Simulation summary

| Compound | Case | Theory | Remark | Result |
|---|---|---|---|---|
| InGaZnO4 (amorphous, bare surface) | surface Ga atom (bonded to 4 O, and to S of the adsorbate; 1.7 Å below the adsorbate-free surface's top heavy atom) beside intact adsorbed H2S, adsorbate coverage of 0.86 per nm² | PBEsol ΔSCF on r²SCAN+rVV10 geometries | its lab check passed, but had no case like this; one small patch, and a learned potential made the glass; its calibration, in a metal, may not carry over; at best metastable, as a reacted form is lower | E_B(Ga 2p3/2) (adsorbate-free surface E_vac = 0, calibrated to one experimental line) 1122.64 eV |
| a-SiO2 with an OH site density of 4.1 sites/nm² | reaction [CHO2]* + HfCl4 → Cl* + [CHO2]HfCl3 at a full inhibitor layer of HCOOH (bound by HCOOH + OH* → CHO2* + H2O; 4.1 per nm²), less one molecule per cell,, 1.45 nm² surface unit cell | ωB97M-V//r²SCAN+rVV10 | not checked against measurements; one patch of a glass that a learned potential made; the slab has a lower form | final-state energy with products adsorbed, relative to reactants at infinite separation -1.10 eV; ΔE_rxn (separated reactants → separated products) 0.14 eV |